DFT results

| Crystal | Space group | System | Theory | Remark | Result |
|---|---|---|---|---|---|
| H-phase Ti₂AlN | - | - | r²SCAN + Boltzmann transport | this method missed its lab check | phonon-limited electrical resistivity along a at 295 K 15.7 μΩ cm; phonon-limited electrical resistivity along c at 295 K 23.8 μΩ cm; phonon-limited electrical resistivity at 295 K, averaged over directions 17.7 μΩ cm |
| SrCu2Si2 | I4/mmm | - | r²SCAN + Boltzmann transport | this method missed its lab check | phonon-limited electrical resistivity along a at 295 K 11.6 μΩ cm; phonon-limited electrical resistivity along c at 295 K 7.66 μΩ cm; phonon-limited electrical resistivity at 295 K, averaged over directions 9.90 μΩ cm |
| tetragonal YNi₂Ge₂ | I4/mmm, #139 | - | r²SCAN + spin-orbit coupling + Boltzmann transport | the same calculation in r2SCAN missed its lab check | phonon-limited electrical resistivity along a at 295 K 29.3 μΩ cm; phonon-limited electrical resistivity along c at 295 K 15.3 μΩ cm; phonon-limited electrical resistivity at 295 K, averaged over directions 22.4 μΩ cm |
| MoSi2-type Hf2Cu | I4/mmm | - | r²SCAN + Boltzmann transport with electron-phonon scattering | this method missed its lab check | phonon-limited electrical resistivity along a at 295 K 27.1 μΩ cm; phonon-limited electrical resistivity along c at 295 K 38.1 μΩ cm; phonon-limited electrical resistivity at 295 K from the direction-averaged conductivity 30.0 μΩ cm; electron mean free path at 295 K, ρλ/ρph 6.20 nm |
| CrB-type ScSi | Cmcm | axes c < a < b | RPBE + Boltzmann transport with electron-phonon scattering | the same calculation in r2SCAN missed its lab check | phonon-limited electrical resistivity along a at 295 K 50.6 μΩ cm; ρb(295 K), phonon-limited 32.0 μΩ cm; phonon-limited electrical resistivity along c at 295 K 9.32 μΩ cm; phonon-limited electrical resistivity at 295 K from the direction-averaged conductivity 18.9 μΩ cm; electron mean free path at 295 K, ρλ/ρph 8.43 nm |
| δ-Ni2Al3 | P-3m1 | - | PBEsol + Boltzmann transport | the same calculation in r2SCAN missed its lab check | phonon-limited electrical resistivity along a at 295 K 4.60 μΩ cm; phonon-limited electrical resistivity along c at 295 K 6.47 μΩ cm; phonon-limited electrical resistivity at 295 K, averaged over directions 5.09 μΩ cm |
| NaTl-type LiZn | - | - | PBEsol + Boltzmann transport with electron-phonon scattering | the same calculation in r2SCAN missed its lab check | electron-phonon resistivity ρe-ph at T = 295 K 7.07 μΩ cm; electron mean free path at 295 K, ρλ/ρph 11.8 nm |
| NiAs-type scandium monotelluride | P6₃/mmc, #194 | - | RPBE + Boltzmann transport with electron-phonon scattering | the same calculation in r2SCAN missed its lab check; without dispersion, so weakly bound layers or chains may lie too far apart | phonon-limited electrical resistivity along a at 295 K 72.5 μΩ cm; phonon-limited electrical resistivity along c at 295 K 36.7 μΩ cm; phonon-limited electrical resistivity at 295 K from the direction-averaged conductivity 54.7 μΩ cm; electron mean free path at 295 K, ρλ/ρph 3.60 nm |
| tetragonal Ta₃Be₂ | P4/mbm, #127 | - | r²SCAN + spin-orbit coupling + Boltzmann transport | the same calculation in r2SCAN missed its lab check; the phonons aren't converged; the mean free path is too short for Boltzmann transport to be reliable | phonon-limited electrical resistivity along a at 295 K 43.7 μΩ cm; phonon-limited electrical resistivity along c at 295 K 23.1 μΩ cm; phonon-limited electrical resistivity at 295 K, averaged over directions 33.7 μΩ cm |
| A15 Mo₃Al | Pm3̄n, #223 | - | RPBE + Boltzmann transport | the same calculation in r2SCAN missed its lab check | electron-phonon resistivity ρe-ph at T = 295 K 23.2 μΩ cm; electron-phonon resistivity ρe-ph at T = 373 K 30.5 μΩ cm; electron-phonon resistivity ρe-ph at T = 673 K 57.6 μΩ cm |
| half-Heusler MgPtSb | - | - | RPBE + Boltzmann transport | the same calculation in r2SCAN missed its lab check | electron-phonon resistivity ρe-ph at T = 295 K 15.2 μΩ cm; electron-phonon resistivity ρe-ph at T = 373 K 19.2 μΩ cm; electron-phonon resistivity ρe-ph at T = 673 K 33.7 μΩ cm |
| hexagonal Ta₃AlC₂ | P6₃/mmc, #194 | - | RPBE + Boltzmann transport | the same calculation in r2SCAN missed its lab check | phonon-limited electrical resistivity along a at 295 K 24.6 μΩ cm; phonon-limited electrical resistivity along c at 295 K 37.0 μΩ cm; phonon-limited electrical resistivity at 295 K, averaged over directions 27.7 μΩ cm |
| NiAs-type IrSn | - | - | r²SCAN + spin-orbit coupling + Boltzmann transport | the same calculation in r2SCAN missed its lab check | phonon-limited electrical resistivity along a at 295 K 9.87 μΩ cm; phonon-limited electrical resistivity along c at 295 K 22.1 μΩ cm; phonon-limited electrical resistivity at 295 K, averaged over directions 12.1 μΩ cm |
| L21 ScNi₂Ga | - | - | RPBE + Boltzmann transport | the same calculation in r2SCAN missed its lab check; the phonons aren't converged | electron-phonon resistivity ρe-ph at T = 295 K 21.2 μΩ cm; electron-phonon resistivity ρe-ph at T = 373 K 26.9 μΩ cm; electron-phonon resistivity ρe-ph at T = 673 K 48.6 μΩ cm |
| In | I4/mmm | - | PBEsol + Boltzmann transport | - | phonon-limited electrical resistivity along a at 295 K 7.01 μΩ cm; phonon-limited electrical resistivity along c at 295 K 7.08 μΩ cm; phonon-limited electrical resistivity at 295 K, averaged over directions 7.04 μΩ cm |
| rock-salt TiC | Fm-3m | - | r²SCAN + Boltzmann transport with electron-phonon scattering | this method missed its lab check | electron-phonon resistivity ρe-ph at T = 295 K 11.5 μΩ cm; electron mean free path at 295 K, ρλ/ρph 20.3 nm |
| Sm-type elemental lithium | - | - | RPBE + Boltzmann transport | - | phonon-limited electrical resistivity along a at 295 K 9.65 μΩ cm; phonon-limited electrical resistivity along c at 295 K 9.15 μΩ cm; phonon-limited electrical resistivity at 295 K, averaged over directions 9.48 μΩ cm |
| Ni3Sn | Pmmn | axes a < c < b | r²SCAN + Boltzmann transport with electron-phonon scattering | this method missed its lab check | phonon-limited electrical resistivity along a at 295 K 6.89 μΩ cm; ρb(295 K), phonon-limited 9.34 μΩ cm; phonon-limited electrical resistivity along c at 295 K 7.53 μΩ cm; phonon-limited electrical resistivity at 295 K from the direction-averaged conductivity 7.79 μΩ cm; electron mean free path at 295 K, ρλ/ρph 13.1 nm |
| hexagonal LuPdAl | P6̄2m, #189 | - | RPBE + Boltzmann transport | the same calculation in r2SCAN missed its lab check; the phonons aren't converged; the lattice has imaginary phonons at 295 K in one or more functionals | phonon-limited electrical resistivity along a at 295 K 38.3 μΩ cm; phonon-limited electrical resistivity along c at 295 K 18.8 μΩ cm; phonon-limited electrical resistivity at 295 K, averaged over directions 28.5 μΩ cm |
| L10 TiGa | P4/mmm | - | PBEsol + Boltzmann transport with electron-phonon scattering | the same calculation in r2SCAN missed its lab check | phonon-limited electrical resistivity along a at 295 K 12.3 μΩ cm; phonon-limited electrical resistivity along c at 295 K 27.6 μΩ cm; phonon-limited electrical resistivity at 295 K from the direction-averaged conductivity 15.1 μΩ cm; electron mean free path at 295 K, ρλ/ρph 6.07 nm |
| RhZn | Pm-3m | - | r²SCAN + spin-orbit coupling + Boltzmann transport | the same calculation in r2SCAN missed its lab check | electron-phonon resistivity ρe-ph at T = 295 K 5.04 μΩ cm; electron-phonon resistivity ρe-ph at T = 373 K 6.46 μΩ cm; electron-phonon resistivity ρe-ph at T = 673 K 11.8 μΩ cm |
| bcc caesium | - | - | RPBE + Boltzmann transport with electron-phonon scattering | - | electron-phonon resistivity ρe-ph at T = 295 K 29.6 μΩ cm; electron mean free path at 295 K, ρλ/ρph 11.1 nm |
| hexagonal niobium diboride | - | - | RPBE + Boltzmann transport with electron-phonon scattering | the same calculation in r2SCAN missed its lab check | phonon-limited electrical resistivity along a at 295 K 9.91 μΩ cm; phonon-limited electrical resistivity along c at 295 K 9.85 μΩ cm; phonon-limited electrical resistivity at 295 K from the direction-averaged conductivity 9.89 μΩ cm; electron mean free path at 295 K, ρλ/ρph 6.19 nm |
| HgTl | Pm-3m | - | RPBE + Boltzmann transport with electron-phonon scattering | the same calculation in r2SCAN missed its lab check; the mean free path is too short for Boltzmann transport to be reliable; the phonons aren't converged | electron-phonon resistivity ρe-ph at T = 295 K 68.3 μΩ cm; electron mean free path at 295 K, ρλ/ρph 1.48 nm |
| cubic Li₃Pb | Fm3̄m, #225 | - | RPBE + Boltzmann transport with electron-phonon scattering | the same calculation in r2SCAN missed its lab check | electron-phonon resistivity ρe-ph at T = 295 K 17.1 μΩ cm; electron mean free path at 295 K, ρλ/ρph 7.80 nm |
| PdBi | P63/mmc | - | PBEsol + Boltzmann transport | the same calculation in r2SCAN missed its lab check | phonon-limited electrical resistivity along a at 295 K 10.3 μΩ cm; phonon-limited electrical resistivity along c at 295 K 13.2 μΩ cm; phonon-limited electrical resistivity at 295 K, averaged over directions 11.1 μΩ cm |
| Hf2Ni | I4/mcm | - | r²SCAN + Boltzmann transport with electron-phonon scattering | this method missed its lab check | phonon-limited electrical resistivity along a at 295 K 120 μΩ cm; phonon-limited electrical resistivity along c at 295 K 76.4 μΩ cm; phonon-limited electrical resistivity at 295 K from the direction-averaged conductivity 101 μΩ cm; electron mean free path at 295 K, ρλ/ρph 2.83 nm |
| B2 YCd | Pm3̄m, #221 | - | RPBE + Boltzmann transport with electron-phonon scattering | the same calculation in r2SCAN missed its lab check | electron-phonon resistivity ρe-ph at T = 295 K 31.2 μΩ cm; electron mean free path at 295 K, ρλ/ρph 4.15 nm |
| Heusler Pd2ScAl | Fm-3m | - | r²SCAN + Boltzmann transport with electron-phonon scattering | this method missed its lab check; the lattice has imaginary phonons at 295 K in one or more functionals | electron-phonon resistivity ρe-ph at T = 295 K 20.9 μΩ cm; electron mean free path at 295 K, ρλ/ρph 4.59 nm |
| Li2PdGa | F-43m | - | r²SCAN + Boltzmann transport with electron-phonon scattering | this method missed its lab check | electron-phonon resistivity ρe-ph at T = 295 K 8.66 μΩ cm; electron mean free path at 295 K, ρλ/ρph 9.54 nm |
| beta-LiPb | Pm-3m | - | RPBE + Boltzmann transport with electron-phonon scattering | the same calculation in r2SCAN missed its lab check; the lattice has imaginary phonons at 295 K in one or more functionals; the phonons aren't converged | electron-phonon resistivity ρe-ph at T = 295 K 15.3 μΩ cm; electron mean free path at 295 K, ρλ/ρph 5.85 nm |
| fluorite-type PtGa₂ | Fm3̄m, #225 | - | PBEsol + Boltzmann transport with electron-phonon scattering | the same calculation in r2SCAN missed its lab check | electron-phonon resistivity ρe-ph at T = 295 K 11.0 μΩ cm; electron mean free path at 295 K, ρλ/ρph 7.38 nm |